Computed values

r²SCAN+D3(BJ)-ATM gives a (100)-oriented surface of ordered In₀.₇₅Ga₀.₂₅P (I-42m) (8.7 Å thick layer) a surface energy σ of 1.19 J/m2.
HSE06 gives a (11-20)-oriented surface of Sr₂AsCl (R-3m) (8.9 Å thick layer) an E_vac − E_VBM of 3.88 eV.